## Sb1 Si1 Te2 Y4 [P2/m]
r2SCAN+rVV10 results
real part of the dielectric function at 633 nm: 8.0
imaginary part of the dielectric constant at a wavelength of 633 nm: 11

## LiCaSn [P$\bar{6}$m2]
r²SCAN results
real part of the dielectric function at 633 nm: 8.2
imaginary part of the dielectric constant at a wavelength of 633 nm: 14

## InHfS$_2$ [R3m]
r²SCAN results
real part of the dielectric function at 633 nm: 1.1
imaginary part of the dielectric constant at a wavelength of 633 nm: 1.5

## MgIr$_2$B$_2$ [Fddd]
r²SCAN results
real part of the dielectric function at 633 nm: 2.9
imaginary part of the dielectric constant at a wavelength of 633 nm: 19

## CaYPt$_2$Ga$_2$ [P$\bar{3}$m1]
r²SCAN results
real part of the dielectric function at 633 nm: -9.1
imaginary part of the dielectric constant at a wavelength of 633 nm: 9.1

## Sr2PdAu3Ga4 [P-4m2]
r²SCAN results
real part of the dielectric function at 633 nm: -13
imaginary part of the dielectric constant at a wavelength of 633 nm: 16

## SmRh$_6$Ge$_4$ [P$\bar{6}$m2]
r²SCAN results
real part of the dielectric function at 633 nm: 1.2
imaginary part of the dielectric constant at a wavelength of 633 nm: 22

## Ti4ZnAl5 [P4/m]
r²SCAN results
real part of the dielectric function at 633 nm: -0.59
imaginary part of the dielectric constant at a wavelength of 633 nm: 19